DFT results

Rh(PF3)3/Rh(111) / rev-vdW-DF2 (remark: a bond is so stretched that an adsorbate may be little more than its pieces; some starts fell apart, so it may be short-lived) / shortest bond from adsorbate Rh to surface Rh 2.46 angstrom / minimum adsorbate–surface P–Rh distance 2.16 angstrom / longest rhodium-phosphorus bond length in the adsorbate 2.39 angstrom / longest fluorine-phosphorus bond length in the adsorbate 1.65 angstrom